Relaxed structures from a DFT study of Cd on Al's site at the Al core of the 30° Shockley partial in AlP (F-43m)

They can include metastable forms and reference structures, such as a clean host or a free molecule. Learned potentials proposed many of the starting structures, and made any amorphous part.

The defect in the dipole's cell (Al287CdP288, charge +1), relaxed in r2SCAN:
576
Lattice="20.7067 -18.9869 0.9243 19.6401 18.9869 -0.847 0 0 15.4947" pbc="T T T"
P 12.066 9.078 -0.36
Al 27.741 9.873 -0.304
P 16.6 5.921 -0.196
P 23.322 5.914 -0.162
Al 18.841 6.704 -0.163
Al 25.548 6.705 -0.218
P 18.814 9.074 -0.182
P 25.519 9.072 -0.226
Al 14.32 9.858 -0.247
Al 21.052 9.86 -0.177
P 14.344 12.234 -0.228
Al 16.593 13.025 -0.156
Al 23.285 13.018 -0.176
P 21.16 2.753 -0.079
Al 23.386 3.545 -0.102
Al 16.667 3.555 -0.128
P 21.054 12.231 -0.148
P 16.656 15.4 -0.075
P 23.308 15.389 -0.106
Al 18.91 16.205 -0.052
Al 14.694 0.402 0.042
Al 21.282 0.386 0.044
P 12.532 -0.445 0.127
P 19.055 -0.4 0.054
Al 19.192 -2.767 0.165
Al 25.948 -2.773 0.235
Al 12.556 -2.819 0.272
P 28.297 -6.711 0.377
Al 10.359 -6.077 0.446
P 30.574 -3.472 0.381
Al 30.541 -5.874 0.466
P 10.396 -3.752 0.451
P 8.101 -6.759 0.57
Al 5.882 -2.793 0.678
Al 32.88 -2.79 0.751
P 5.933 -0.411 0.811
Al 3.777 0.428 0.914
P 39.816 -0.407 1.016
P 33.275 -0.483 1.053
Al 37.6 0.395 1.069
P 4.088 2.783 1.153
Al 6.364 3.55 1.221
P 6.42 5.922 1.324
Cd 31.121 0.601 1.437
Al 33.356 3.671 1.38
P 33.38 6.022 1.438
Al 8.681 6.681 1.501
P 9.254 -0.593 1.61
P 11.03 2.713 1.608
P 31.13 3.057 1.588
Al 28.884 6.766 1.605
P 28.87 9.123 1.62
Al 10.94 9.888 1.556
Al 13.27 3.545 1.724
P 13.215 5.916 1.651
P 26.673 5.934 1.715
Al 15.464 6.702 1.729
P 15.448 9.075 1.702
Al 24.401 9.858 1.718
P 24.396 12.227 1.744
P 17.796 2.759 1.831
P 24.507 2.755 1.842
Al 20.031 3.546 1.845
Al 26.717 3.566 1.765
P 19.965 5.915 1.781
Al 22.198 6.702 1.772
P 22.17 9.071 1.757
Al 17.693 9.861 1.753
P 17.709 12.234 1.781
Al 19.949 13.025 1.799
P 20.003 15.399 1.877
Al 22.24 16.204 1.857
P 28.981 -0.455 1.994
P 15.721 -0.399 2.032
P 22.427 -0.408 1.987
Al 11.359 0.385 1.982
Al 17.942 0.394 1.989
Al 24.647 0.387 1.965
P 18.099 -16.216 2.108
Al 20.333 -15.416 2.077
P 20.33 -3.558 2.109
Al 15.852 -2.767 2.135
Al 22.563 -2.775 2.117
P 20.394 -13.044 2.159
Al 22.635 -12.257 2.17
Al 15.964 -12.209 2.211
P 22.654 -9.885 2.201
P 15.953 -9.848 2.243
Al 18.184 -9.073 2.201
Al 24.898 -9.105 2.246
P 18.156 -6.707 2.188
P 24.886 -6.733 2.222
Al 20.39 -5.926 2.173
P 13.634 -3.57 2.23
P 27.088 -3.585 2.207
Al 27.129 -5.951 2.291
Al 13.676 -5.94 2.267
Al 9.225 -2.897 2.301
Al 29.327 -2.768 2.254
P 29.407 -9.917 2.385
Al 11.469 -9.103 2.373
P 11.455 -6.743 2.407
P 31.664 -6.707 2.432
Al 6.981 -5.977 2.516
Al 33.928 -5.962 2.63
P 6.998 -3.613 2.565
Al 7.244 0.396 2.62
P 33.981 -3.589 2.712
Al 36.247 -2.788 2.792
P 2.753 -0.407 2.862
Al 0.544 0.404 2.913
P 36.467 -0.414 2.996
Al 34.274 0.419 3.009
P 7.545 2.716 3.142
P 34.407 2.786 3.287
Al 32.246 6.755 3.397
Al 9.826 3.459 3.481
Al 29.987 3.69 3.523
P 9.819 5.853 3.466
P 29.996 6.033 3.546
P 12.066 9.074 3.515
Al 12.064 6.687 3.567
P 25.524 9.085 3.646
Al 14.318 9.858 3.63
Al 27.748 9.891 3.566
P 14.406 2.752 3.7
P 27.825 2.783 3.713
P 16.595 5.912 3.68
P 23.324 5.919 3.709
Al 18.838 6.7 3.712
Al 25.548 6.718 3.653
P 18.817 9.071 3.692
Al 21.055 9.861 3.697
P 14.34 12.236 3.653
P 21.067 12.235 3.725
Al 16.59 13.022 3.719
Al 23.301 13.029 3.697
P 21.16 2.755 3.791
Al 16.656 3.542 3.75
Al 23.382 3.55 3.769
P 16.646 15.397 3.801
P 23.359 15.406 3.765
Al 18.896 16.2 3.823
P 19.084 -0.405 3.919
P 25.731 -0.414 3.948
Al 14.539 0.393 3.936
Al 21.299 0.388 3.907
Al 27.921 0.418 3.875
P 21.435 -16.211 4.01
Al 23.683 -15.415 4.023
Al 19.203 -2.772 4.038
P 12.279 -0.409 4.047
Al 16.999 -15.409 4.059
P 17.047 -13.035 4.137
P 23.752 -13.044 4.111
Al 19.282 -12.247 4.104
P 19.292 -9.874 4.136
Al 21.531 -9.091 4.135
P 21.511 -6.719 4.119
Al 17.034 -5.931 4.127
Al 23.753 -5.94 4.145
P 16.979 -3.563 4.067
P 23.697 -3.568 4.076
Al 25.937 -2.782 4.11
Al 26.002 -12.262 4.177
P 26.032 -9.886 4.196
Al 14.829 -9.086 4.192
P 14.806 -6.722 4.187
Al 12.492 -2.774 4.151
P 12.602 -9.879 4.279
Al 28.283 -9.102 4.3
P 28.29 -6.715 4.253
Al 10.306 -5.915 4.327
Al 30.537 -5.895 4.343
P 10.258 -3.509 4.339
P 30.549 -3.492 4.255
P 8.094 -6.732 4.442
Al 5.959 -2.791 4.546
Al 32.83 -2.785 4.629
P 6.229 -0.415 4.638
Al 3.964 0.395 4.761
P 33.08 -0.397 4.933
P 39.753 -0.41 4.897
Al 37.548 0.404 4.955
P 4.122 2.764 5.019
Al 6.385 3.539 5.078
P 6.429 5.915 5.187
Al 33.363 3.632 5.259
P 33.355 5.985 5.322
Al 31.088 0.644 5.422
Al 8.686 6.681 5.369
Al 10.943 9.889 5.431
P 10.986 2.683 5.508
P 31.114 2.935 5.461
P 13.204 5.897 5.529
Al 28.869 6.783 5.487
P 28.865 9.135 5.491
Al 13.247 3.52 5.609
Al 26.697 3.576 5.642
P 26.662 5.941 5.589
Al 15.456 6.692 5.602
Al 22.2 6.7 5.646
P 15.447 9.066 5.574
P 22.17 9.068 5.631
Al 17.693 9.856 5.625
Al 24.4 9.854 5.593
P 24.392 12.221 5.623
P 17.802 2.758 5.702
P 24.491 2.758 5.716
Al 20.035 3.545 5.719
P 19.967 5.913 5.655
P 17.712 12.23 5.651
Al 19.952 13.024 5.668
P 20.009 15.398 5.739
Al 22.246 16.208 5.715
P 15.739 -0.406 5.843
P 29.091 -0.4 5.848
Al 17.955 0.393 5.832
P 22.39 -0.414 5.869
Al 24.597 0.39 5.854
P 18.084 -16.211 5.986
Al 20.323 -15.412 5.954
P 20.39 -13.04 6.034
Al 22.63 -12.248 6.046
P 20.321 -3.564 5.99
Al 15.852 -2.773 5.991
Al 22.554 -2.78 5.995
Al 15.948 -12.23 6.088
P 15.942 -9.865 6.124
P 22.655 -9.876 6.075
Al 18.175 -9.084 6.078
Al 24.901 -9.095 6.123
P 18.149 -6.715 6.068
P 24.895 -6.72 6.097
Al 13.679 -5.947 6.123
Al 20.383 -5.933 6.051
P 13.636 -3.579 6.062
P 27.104 -3.552 6.084
Al 29.356 -2.769 6.146
Al 11.238 0.374 6.066
Al 11.468 -9.107 6.214
P 11.457 -6.749 6.211
Al 27.141 -5.933 6.168
P 29.41 -9.917 6.258
P 31.665 -6.706 6.309
Al 6.977 -5.988 6.402
Al 9.197 -2.892 6.403
Al 33.921 -5.936 6.5
P 6.977 -3.628 6.479
P 33.962 -3.55 6.585
Al 36.239 -2.784 6.666
P 2.775 -0.4 6.663
Al 0.559 0.404 6.738
Al 7.123 0.418 6.709
P 36.395 -0.406 6.865
Al 34.187 0.427 6.969
P 7.508 2.753 7.039
P 9.209 -0.584 7.082
P 34.391 2.789 7.184
P 9.813 5.868 7.342
Al 32.234 6.766 7.28
Al 9.804 3.479 7.369
Al 29.974 3.668 7.431
P 29.993 6.017 7.399
Al 12.062 6.691 7.441
P 12.067 9.079 7.389
Al 27.738 9.876 7.445
Al 25.543 6.708 7.537
P 25.517 9.074 7.524
Al 14.319 9.864 7.497
P 14.343 12.244 7.513
P 14.431 2.756 7.57
P 27.806 2.786 7.577
Al 16.669 3.553 7.62
P 16.602 5.919 7.552
P 23.318 5.915 7.587
Al 18.842 6.702 7.585
P 18.817 9.071 7.565
Al 21.053 9.858 7.571
P 21.056 12.228 7.599
Al 16.596 13.026 7.587
Al 23.287 13.017 7.571
P 23.311 15.388 7.64
Al 27.922 0.428 7.745
P 21.157 2.752 7.671
Al 23.381 3.547 7.654
P 16.658 15.401 7.663
Al 18.911 16.205 7.689
P 19.049 -0.403 7.802
P 25.732 -0.408 7.789
Al 14.695 0.402 7.79
Al 21.274 0.385 7.795
P 21.442 -16.212 7.873
Al 16.988 -15.411 7.94
Al 23.691 -15.415 7.882
P 16.96 -3.558 7.943
P 23.699 -3.566 7.949
Al 19.189 -2.77 7.914
P 12.533 -0.445 7.875
P 17.04 -13.039 8.013
P 23.755 -13.044 7.975
Al 26.008 -12.269 8.044
Al 19.276 -12.249 7.979
P 19.291 -9.878 8.01
Al 21.53 -9.092 8.01
P 21.513 -6.721 7.993
Al 17.022 -5.928 8.002
Al 23.753 -5.938 8.02
Al 12.556 -2.819 8.02
Al 25.936 -2.772 7.99
P 26.035 -9.89 8.068
Al 14.817 -9.082 8.068
P 14.79 -6.714 8.064
P 28.292 -6.713 8.128
P 30.558 -3.488 8.138
P 12.582 -9.857 8.153
Al 28.284 -9.102 8.173
Al 10.359 -6.077 8.194
Al 30.538 -5.889 8.219
P 10.396 -3.752 8.199
P 8.1 -6.757 8.317
Al 5.884 -2.793 8.424
Al 32.831 -2.727 8.524
P 5.938 -0.411 8.556
P 39.794 -0.404 8.747
Al 3.783 0.429 8.657
Al 37.571 0.398 8.798
P 32.976 -0.356 8.858
P 4.092 2.784 8.899
Al 6.367 3.552 8.968
P 6.422 5.923 9.072
Al 33.312 3.626 9.152
P 33.351 5.984 9.194
Al 8.683 6.683 9.249
P 31.083 2.925 9.325
Al 10.943 9.891 9.306
P 9.255 -0.592 9.358
P 11.031 2.713 9.356
P 13.216 5.916 9.399
Al 28.878 6.77 9.358
P 15.45 9.075 9.444
P 28.868 9.125 9.364
Al 13.271 3.545 9.472
Al 26.722 3.561 9.542
P 19.965 5.914 9.531
P 26.67 5.931 9.466
Al 15.465 6.702 9.474
Al 22.198 6.702 9.524
P 22.17 9.071 9.506
Al 17.694 9.861 9.498
Al 24.4 9.858 9.469
P 17.711 12.235 9.524
P 24.396 12.227 9.494
Al 19.951 13.026 9.543
P 17.797 2.758 9.58
P 24.508 2.756 9.595
Al 20.032 3.546 9.597
P 20.005 15.4 9.617
Al 22.241 16.205 9.601
P 22.416 -0.41 9.738
P 28.999 -0.423 9.655
Al 11.36 0.385 9.729
Al 17.942 0.394 9.739
Al 24.634 0.388 9.727
Al 20.327 -15.416 9.822
P 15.721 -0.4 9.781
P 18.09 -16.216 9.854
P 20.391 -13.044 9.905
Al 22.633 -12.256 9.917
P 22.655 -9.883 9.948
Al 18.175 -9.084 9.949
P 18.151 -6.715 9.935
Al 20.385 -5.931 9.922
P 20.325 -3.562 9.858
Al 15.851 -2.768 9.883
Al 22.559 -2.777 9.869
Al 31.056 0.65 9.927
Al 15.941 -12.231 9.964
P 15.942 -9.866 9.991
Al 24.9 -9.1 9.994
P 24.89 -6.726 9.97
Al 13.675 -5.942 10.015
Al 27.135 -5.937 10.042
P 13.634 -3.571 9.978
P 27.091 -3.564 9.958
Al 9.225 -2.897 10.049
Al 29.329 -2.746 10.005
P 29.41 -9.914 10.133
Al 11.468 -9.104 10.122
P 11.454 -6.744 10.154
P 31.669 -6.703 10.182
Al 6.98 -5.975 10.263
P 6.998 -3.611 10.313
Al 33.929 -5.941 10.365
P 33.984 -3.562 10.439
Al 7.245 0.396 10.368
Al 36.256 -2.782 10.532
P 2.755 -0.406 10.599
Al 0.546 0.406 10.64
P 36.462 -0.412 10.714
Al 34.246 0.376 10.792
P 7.545 2.716 10.89
P 34.393 2.762 11.044
Al 9.827 3.46 11.229
P 9.82 5.854 11.213
Al 32.24 6.754 11.155
Al 30.032 3.686 11.309
P 29.994 6.034 11.281
Al 12.064 6.688 11.314
P 12.067 9.075 11.263
Al 27.747 9.894 11.312
P 14.406 2.753 11.448
P 16.594 5.913 11.426
Al 25.551 6.714 11.408
P 18.816 9.074 11.439
P 25.525 9.083 11.395
Al 14.319 9.858 11.369
Al 21.054 9.864 11.445
P 14.344 12.234 11.382
Al 23.3 13.031 11.445
P 21.165 2.756 11.542
P 27.858 2.76 11.461
Al 16.656 3.543 11.498
Al 23.388 3.549 11.525
P 23.325 5.918 11.459
Al 18.837 6.701 11.46
P 21.065 12.238 11.473
Al 16.592 13.023 11.462
P 16.652 15.397 11.539
P 23.356 15.409 11.513
Al 27.969 0.377 11.635
Al 18.899 16.202 11.564
P 19.086 -0.405 11.67
P 25.749 -0.408 11.686
Al 14.539 0.393 11.684
Al 21.301 0.389 11.663
P 21.437 -16.209 11.75
Al 16.978 -15.416 11.805
Al 23.684 -15.412 11.767
P 16.979 -3.563 11.815
P 23.7 -3.566 11.824
Al 19.203 -2.772 11.787
P 12.279 -0.409 11.795
P 17.041 -13.041 11.884
P 23.754 -13.041 11.856
Al 26.004 -12.258 11.923
Al 19.276 -12.249 11.85
P 19.29 -9.877 11.882
P 26.036 -9.88 11.942
Al 14.829 -9.087 11.941
Al 21.529 -9.091 11.882
P 14.807 -6.723 11.934
P 21.513 -6.719 11.866
Al 17.033 -5.931 11.875
Al 23.754 -5.937 11.894
Al 12.492 -2.774 11.898
Al 25.938 -2.771 11.867
P 12.603 -9.879 12.027
Al 28.287 -9.093 12.047
P 28.3 -6.703 11.999
P 30.576 -3.462 11.995
Al 10.305 -5.914 12.074
Al 30.545 -5.868 12.087
P 10.257 -3.508 12.087
P 8.093 -6.729 12.189
Al 5.957 -2.79 12.294
Al 32.875 -2.756 12.383
P 6.226 -0.414 12.384
Al 3.959 0.395 12.505
Al 31.137 0.652 12.538
P 39.777 -0.41 12.625
Al 37.577 0.405 12.669
P 33.213 -0.426 12.763
P 4.12 2.765 12.764
Al 6.384 3.54 12.825
P 6.429 5.915 12.933
Al 33.346 3.63 13.014
P 33.364 5.989 13.07
Al 8.686 6.682 13.115
P 31.137 2.911 13.222
Al 28.873 6.787 13.224
P 28.865 9.139 13.235
Al 10.941 9.893 13.176
P 10.985 2.683 13.256
P 13.204 5.897 13.276
P 26.672 5.928 13.335
Al 15.455 6.694 13.349
P 15.445 9.069 13.319
Al 24.4 9.855 13.341
P 17.802 2.759 13.45
Al 13.246 3.52 13.356
Al 26.73 3.555 13.389
P 19.967 5.915 13.402
Al 22.2 6.701 13.394
P 22.169 9.07 13.379
Al 17.69 9.859 13.372
P 17.708 12.233 13.399
P 24.391 12.222 13.371
Al 19.949 13.027 13.415
P 24.511 2.756 13.465
Al 20.035 3.546 13.466
P 20.005 15.402 13.487
Al 22.242 16.21 13.463
P 15.739 -0.405 13.591
P 22.41 -0.41 13.619
P 29.205 -0.347 13.578
Al 17.955 0.394 13.58
Al 24.625 0.388 13.601
P 18.089 -16.209 13.723
Al 20.324 -15.41 13.695
P 20.325 -3.561 13.737
Al 15.853 -2.772 13.739
Al 22.558 -2.776 13.743
P 20.393 -13.038 13.778
Al 15.95 -12.226 13.837
Al 22.633 -12.245 13.791
P 22.659 -9.873 13.821
Al 18.178 -9.08 13.825
P 18.152 -6.712 13.815
P 24.903 -6.714 13.843
Al 20.386 -5.93 13.798
P 13.636 -3.577 13.809
P 27.127 -3.539 13.827
Al 11.236 0.374 13.814
P 15.946 -9.861 13.871
Al 24.905 -9.09 13.869
Al 13.68 -5.945 13.87
Al 27.15 -5.918 13.913
Al 29.374 -2.702 13.873
P 29.41 -9.916 14.003
Al 11.468 -9.104 13.96
P 11.457 -6.746 13.957
P 31.666 -6.701 14.053
Al 6.976 -5.988 14.151
Al 33.933 -5.962 14.24
P 6.975 -3.628 14.227
Al 9.196 -2.892 14.15
P 33.996 -3.596 14.312
Al 36.257 -2.783 14.41
P 2.774 -0.398 14.411
Al 0.557 0.405 14.484
Al 7.118 0.418 14.457
P 36.517 -0.415 14.601
Al 34.328 0.413 14.676
P 9.206 -0.583 14.829
P 7.505 2.753 14.786
P 34.419 2.788 14.923
Al 32.24 6.777 15.019
Al 9.802 3.479 15.116
P 9.811 5.867 15.088
P 29.998 6.036 15.136
Al 30.013 3.684 15.155
Al 12.061 6.691 15.187
P 14.43 2.757 15.317
P 27.844 2.778 15.333
P 25.776 -0.406 15.535
Al 27.99 0.409 15.481
P 21.44 -16.21 15.618
Al 23.69 -15.416 15.628
Al 16.999 -15.407 15.683
P 23.756 -13.044 15.721
Al 19.285 -12.245 15.724
P 21.518 -6.717 15.739
Al 17.025 -5.923 15.749
P 16.963 -3.554 15.69
P 23.708 -3.563 15.694
P 17.054 -13.034 15.758
Al 26.008 -12.269 15.79
P 19.298 -9.873 15.756
P 26.036 -9.889 15.814
Al 14.822 -9.075 15.814
Al 21.535 -9.088 15.756
P 14.793 -6.708 15.811
Al 23.758 -5.935 15.765
P 12.586 -9.846 15.899
Al 28.286 -9.1 15.918
